{"formula": "La5Ge3N(112) surface", "sg": "No. 130", "xc": "GGA-PBEsol", "work function [eV]": 2.29}
{"formula": "Lu3YO6", "sg": "No. 146", "xc": "HSE", "energy of formation [eV per atom]": -3.64}
{"formula": "MgHf3CN3", "sg": "No. 221", "xc": "r²SCAN", "contrast of the reflectance between polarisations at 633 nm [points]": 0, "mean ε2 of the transitions between bands from 800 to 2500 nm": 5.3, "mean absorption of a small sphere in water from 700 to 1350 nm [μm² per μm³]": 22.9, "mean absorption of a small sphere in water from 400 to 700 nm [μm² per μm³]": 12.0}
{"formula": "GeTe2S8O18F6", "sg": "P-1", "xc": "HSE06+D3", "calculated least direct gap [eV]": 2.13, "density [g/cm³]": 2.85, "energy above competing phases [meV/atom]": 32}